{"compound": "Cl diffusion along the Σ9 (114)[1-10] symmetric tilt grain boundary in fcc Cu", "method": "RPBE", "remark": "the same calculation in r2SCAN missed its lab check", "energy penalty for substitutional occupancy by Cl relative to its most stable state there [eV]": 0.00, "substitutional chlorine–copper vacancy pair energy relative to the most stable chlorine state there [eV]": 0.21, "relative stability of the Cl interstitial/interstitialcy (energy above the lowest-energy Cl state there) [eV]": 0.67}
{"compound": "Cl grain boundary diffusion along the Σ9 (221)[1-10] symmetric tilt boundary in fcc Ir", "method": "DFT-r2SCAN", "remark": "this method missed its lab check", "energy penalty for substitutional occupancy by Cl relative to its most stable state there [eV]": 0.00, "substitutional chlorine–iridium vacancy pair energy relative to the most stable chlorine state there [eV]": 0.24, "relative stability of the Cl interstitial/interstitialcy (energy above the lowest-energy Cl state there) [eV]": 1.77}